[rev-vdW-DF2] bare Al(111) surface, ordered monolayer of the phosphonic acid C8H19O3P (R-PO(OH)2 → RPO3H* + ½ H2, R = octyl), coverage 4.84 molecules nm⁻², 1 per surface cell (remark: not checked against measurements; a thicker slab binds a little more weakly): reaction energy per molecule relative to the uncoated surface and gas-phase molecules (negative = favorable) = -3.02 eV, reaction energy per unit area relative to the uncoated surface and gas-phase molecules (negative = favorable) = -14.6 eV/nm²
[rev-vdW-DF2] clean rutile TiO₂ (110) surface, ordered monolayer of the sulfonic acid C10H5F17O3S (R-SO3H → RSO3* + H*, R = 1H,1H,2H,2H-perfluorodecyl, H* on a surface anion), coverage 2.61 molecules nm⁻², 1 per surface cell (remark: not checked against measurements; sensitive to the slab's thickness): reaction energy per molecule relative to the uncoated surface and gas-phase molecules (negative = favorable) = -2.83 eV, reaction energy per unit area relative to the uncoated surface and gas-phase molecules (negative = favorable) = -7.4 eV/nm²
[r2SCAN+rVV10 on rev-vdW-DF2 geometries] clean rutile GeO₂ (110) surface, ordered monolayer of the amine C4H11N (R-NH2 → RNH2*, R = butyl), coverage 2.8 molecules nm⁻², 1 per surface cell (remark: not checked against measurements; sensitive to the slab's thickness): reaction energy per molecule relative to the uncoated surface and gas-phase molecules (negative = favorable) = -2.33 eV
[BEEF-vdW on rev-vdW-DF2 geometries] bare Mo(110) surface, ordered monolayer of the alcohol C4H10O (R-OH → RO* + ½ H2, R = butyl), coverage 4.77 molecules nm⁻², 1 per surface cell (remark: not checked against measurements): reaction energy per molecule relative to the uncoated surface and gas-phase molecules (negative = favorable) = -1.52 eV, work function of the unfunctionalized surface = 4.79 eV
[optB88-vdW on rev-vdW-DF2 geometries] bare Rh(111) surface, ordered monolayer of the carboxylic acid C7H5F9O2 (R-COOH → RCOO* + ½ H2, R = 1H,1H,2H,2H-perfluorohexyl), coverage 2.3 molecules nm⁻², 1 per surface cell (remark: not checked against measurements): reaction energy per molecule relative to the uncoated surface and gas-phase molecules (negative = favorable) = -1.50 eV
[optB88-vdW on rev-vdW-DF2 geometries] OH-saturated 4H-SiC(0001), each outermost Si carrying one OH, ordered monolayer of the aminosilane C15H35NOSi (O-H* + R-SiMe2(NMe2) → O-SiMe2R* + HNMe2, R = 11-hydroxyundecyl), coverage 2.44 molecules nm⁻², 1 per surface cell (remark: not checked against measurements; on the hexagonally stacked one of this polytype's two terraces): reaction energy per molecule relative to the uncoated surface and gas-phase molecules (negative = favorable) = -1.42 eV
[BEEF-vdW on rev-vdW-DF2 geometries] clean (110) facet of RuAl, ordered monolayer of the phosphonic acid C10H6F17O3P (R-PO(OH)2 → RPO3H* + ½ H2, R = 1H,1H,2H,2H-perfluorodecyl), coverage 2.66 molecules nm⁻², 1 per surface cell (remark: not checked against measurements; r2SCAN+rVV10's magnetism here may be an artefact): reaction energy per molecule relative to the uncoated surface and gas-phase molecules (negative = favorable) = -2.26 eV, work function of the unfunctionalized surface = 4.91 eV
[r2SCAN+rVV10 on rev-vdW-DF2 geometries] bare Ru(0001), ordered monolayer of C6H6O (R-OH → RO* + ½ H2, R = phenyl), 3.17 molecules per nm², 1 per cell (remark: not checked against measurements; a ring has leant over, and binds through its carbons): reaction energy per molecule relative to the uncoated surface and gas-phase molecules (negative = favorable) = -1.46 eV